DFT results

Calculations on the gas-phase reaction InH2(iPr) → InH3 + propene with CCSD(T)//PBE0-D3(BJ) (remark: not checked against measurements) yield an enthalpy of activation, ΔH‡, at T = 298 K for one step of 144.9 kJ/mol.
Calculations on the etch step (*Si)(*SiH)SiCl2 + Cl2(g) → (*SiH)SiCl3 + *SiCl (Cl2 breaking the Si-Si back bond; once the site has reacted with 1 HCl) on hydrogen-terminated silicon (110) with one Si-H bond per top-layer atom (1.25 nm² surface cell) with HSE06-D3(BJ)//r2SCAN+rVV10 (remark: its k-points omit Γ, so the gap may be too wide) yield a theoretical pre-reaction bandgap of the thin slab with surface states of 2.47 eV, an E_HOMO − E_vac of the slab before reaction of -5.81 eV, a lowest unoccupied level of the slab relative to the vacuum level before reaction of -3.34 eV, a theoretical Eg of the thin slab at the TS, surface states included of 1.51 eV and a theoretical HOMO–LUMO gap of the thin slab with the reaction products adsorbed, including surface states of 2.53 eV.
Calculations on the reaction [C2H3O2]* + HfCpCl3 → Cl* + [C2H3O2]Hf(C5H5)Cl2* (HfCpCl3 = trichloro(cyclopentadienyl)hafnium) at a full inhibitor layer of acetic acid (bound by AcOH → C2H3O2* + ½ H2; 7.6 per nm²), less one molecule per cell, on clean Ru(0001) surface (1.57 nm² slab cell, gas phase at 10 Pa) with transition-state theory on rev-vdW-DF2//r2SCAN+rVV10 (remark: not checked against measurements; with estimated vibrations) yield a log10 of the net turnover frequency in s⁻¹ at 150 °C, neglecting competing reactions of -10.7, a log10 of the net turnover frequency in s⁻¹ at 250 °C, neglecting competing reactions of -9.1 and a log10 of the net turnover frequency in s⁻¹ at 350 °C, neglecting competing reactions of -8.0.
Calculations on wurtzite AlN with Mg on 16.7% of the cation sites and Zr on 16.7% of the cation sites ((0001) film at 0% biaxial strain, one quasi-random Al32Mg8Zr8N48 cell) with r2SCAN (remark: the same calculation in r2SCAN+rVV10 missed its lab check) yield a basal-plane high-frequency permittivity ε∞,11, 3 ∥ c of 4.91 and an optical dielectric constant along the c-axis of 5.12.
Calculations on the step (edge ∥ [011]) on the (100) surface (Al termination) of nickel monoaluminide (Pm-3m) (unreconstructed, one layer high, from the vicinal (5 -1 1) surface with terraces 10.1 Å wide, lowest-energy edge termination in PBEsol at midway chemical potentials, whose least coordinated atom is Al with 7 neighbours, with 1 fewer Al atom per period than the crystal and its terraces would have, mean over the Al atoms with 9 neighbours within 2.98 Å) with PBEsol yield an outward displacement from the bulk position normal to the vicinal surface of -0.07 angstrom and an average relative bond-length change Δd/d_bulk of -0.9 %.
Calculations on the gas-phase reaction Hf(NCO)(NMe2)3 → Hf(NMe2)3 + NCO with ωB97M-V//PBE0-D3(BJ) (remark: not checked against measurements) yield a bond dissociation energy at 298 K (as an enthalpy) of 552.0 kJ/mol, a Gibbs free energy of reaction at 298 K and 1 bar of 502 kJ/mol, a Gibbs free energy of reaction at 500 K and 1 bar of 466 kJ/mol and a Gibbs free energy of reaction at 700 K and 1 bar of 430 kJ/mol.
Calculations on bromine hopping between interstitial positions in HZO (Pc) (an ordered alloy, path: the lowest for long-range travel along one line, charge +1) with HSE06 (remark: not checked against measurements) yield a migration energy barrier of 1.25 eV.
With r2SCAN, we obtain for a Ga atom (bonded to 4 O; 2.05 Å from the defect) at an O vacancy (charge +2; the missing O was bonded to 1 Ga and 3 Zn; nearest metals Zn at 1.8 Å, Ga at 2.0 Å, Zn at 2.8 Å, Zn at 2.8 Å and In at 3.5 Å) in a-InGaZnO4 at a low density of 5.24 g/cm³ (remark: such values missed their lab check; a learned potential made the glass; includes a lasting rearrangement of the glass) a ⁷¹Ga quadrupolar coupling constant C_Q of 15.0 MHz and an electric field gradient asymmetry parameter of 0.88.
With HSE06, we obtain for Cl_{i} in cubic diamond (carbon) (remark: a lower state may be missing; the host's gap may be too narrow; this method missed its lab check) a transition level ε(1+/0) measured from the VBM of 1.93 eV, a transition level ε(1+/0) measured down from the CBM of 3.37 eV, a transition level ε(0/1-) measured from the VBM of 3.03 eV and a transition level ε(0/1-) measured down from the CBM of 2.27 eV.
Calculations on HfI4 adsorbed on a full inhibitor layer of ethanol (bound by EtOH → C2H5O* + ½ H2; 4.7 per nm²) on bare Cu(111) (1.48 nm² cell, gas at 10 Pa) with transition-state theory on optB88-vdW//r2SCAN+rVV10 (remark: not checked against measurements; with estimated vibrations) yield a log10(θ) at adsorption-desorption equilibrium for the intact molecule, 250 °C, reactions ignored of -8.9.
Calculations on the reaction O-H* + O-AlCl2* → (O)2AlCl* + HCl (later ligand exchange; following O-H* + AlCl3 → O-AlCl2* + HCl; the grafted Al is bonded to one O and one OH of the surface) on OH-covered a-SiO2 with 4.1 OH nm⁻² (1.45 nm² surface cell) with rev-vdW-DF2//r2SCAN+rVV10 (remark: r2SCAN+rVV10 missed its lab check on barriers; one patch of a glass that a learned potential made) yield an Ea of 1.26 eV.
With B2GP-PLYP-D3(BJ)//ωB97X-D3(BJ), we obtain for gaseous FeI2(CO)2 (name: dicarbonyldiiodoiron) (remark: not checked against measurements; a ground state's spin is unsure) a vertical IE of 8.51 eV and an adiabatic ionization energy (AIE) including structural rearrangement of the cation of 8.56 eV.